Simulation summary

DFT (r2SCAN) gives TiN (titanium mononitride) (Fm-3m) (shear plane (110), shear direction [001], remaining stresses zero) a change in volume when sheared to 1.4% strain of 0.0 %, a change in volume when sheared to 3.5% strain of 0.0 %, a change in volume when sheared to 7% strain of 0.0 %, a change in volume when sheared to 10.5% strain of 0.0 %, a change in volume when sheared to 14% strain of 0.0 % and a change in volume when sheared to 17.5% strain of 0.1 %.
DFT (r2SCAN) gives 3C-SiC (F-43m) with Te on 3.12% of the Si sites (1.5×10²¹ cm⁻³) (periodic array of neutral dopants, at the undoped r2SCAN lattice, site symmetry -43m, no spin-orbit coupling) (remark: the same calculation in HSE06 missed its lab check; another form is close in energy, and other methods may prefer it) a rigid-band conductivity effective mass of the pure host at the same free-electron density of 0.413 m0 and an unscreened plasma energy of the undoped host in the rigid-band approximation at the same electron concentration of 3.18 eV.